Simulation summary

beta-oxalic acid (C2H2O4) by r²SCAN+D4 -> density 2.04 g/cm³, energy above the convex hull of competing phases 100 meV atom⁻¹
BrHMnO (space group C2/m) by r²SCAN+rVV10 -> atomic volume 15 Å^3/atom
KCrTe (space group P4/nmm) by DFT-HSE06 -> computed direct gap Eg^dir 1.10 eV
Gd2Pt17 (space group R-3m) by DFT-PBE -> density 17.63 g/cm³, energy above the convex hull of competing phases 19 meV atom⁻¹, cohesive energy of the solid 5.76 eV atom⁻¹, density of states at the Fermi level 0.78 per eV per atom
AuCu3-type Sn3U by DFT-r2SCAN -> magnetic moment per atom 0.0 μB per atom
NiO6PrTe (space group Pna2_1) by DFT-r2SCAN (remark: 4f moments left out; the magnetic order is undecided) -> largest local moment 0.93 μB, volume magnetization μ0M 0.11 T, min(E_non-FM) − EFM 0.0 meV per magnetic atom
cubic YHO (space group F-43m) by DFT-HSE06 -> computed direct gap Eg^dir 5.46 eV
Ba2O8SrV2 (space group P2_1/m) by DFT-r2SCAN -> computed VBM–CBM gap 4.1 eV
LiMg2OsH5 (space group P4/nmm) by DFT-r2SCAN -> density 5.30 g/cm³, cohesive energy of the solid 3.06 eV atom⁻¹
V8O9 (space group Cm) by r²SCAN+U -> largest local moment 2.13 μB, volume magnetization μ0M 0.00 T, min(E_non-FM) − EFM -228 meV per magnetic atom
AgCl2Cs (space group I-4m2) by DFT-r2SCAN -> magnetic moment per atom 0.0 μB per atom
CaGaSi2Sr4 (space group I4/mcm) by DFT-r2SCAN -> magnetic moment per atom 0.0 μB per atom
BeGa3Hf2Zr4 (space group Amm2) by DFT-r2SCAN -> largest local moment 0.37 μB, volume magnetization μ0M 0.19 T, magnitude of the spin polarization at the Fermi level 14 %, min(E_non-FM) − EFM 8 meV per magnetic atom
PbSc2 (space group P6_3/mmc) by DFT-r2SCAN -> density 6.99 g/cm³, energy above the convex hull of competing phases 38 meV atom⁻¹, cohesive energy of the solid 4.12 eV atom⁻¹, density of states at the Fermi level 0.37 per eV per atom
BaCd2Zn2 (space group I4/mmm) by DFT-r2SCAN -> density 6.56 g/cm³, energy above the convex hull of competing phases 49 meV atom⁻¹, cohesive energy of the solid 1.67 eV atom⁻¹, density of states at the Fermi level 0.68 per eV per atom
LiO4TiTl (space group Imma) by a learned potential, on a structure that the potential relaxed and DFT didn't -> V_MLIP (MLIP-relaxed geometry, not DFT-relaxed) 11.57 Å^3/atom, formation energy from a machine-learning potential on its own relaxed structure without DFT relaxation -2.151 eV atom⁻¹, ML-potential decomposition energy (negative if stable, structure relaxed by the potential and not by DFT) 89 meV atom⁻¹